Simulation summary

Q: What does DFT-PBEsol give for tetragonal RbAsTe2 in P4/mbm (with the lattice vectors of KAsTe2)?
A: The density of electronic states g(E) within roughly 0.2 eV on either side of the Fermi level is 0.683 states/eV per atom.

Q: What does rev-vdW-DF2 give for InSbSeTe2 in Imm2?
A: The density of electronic states g(E) within roughly 0.2 eV on either side of the Fermi level is 0.476 states/eV per atom.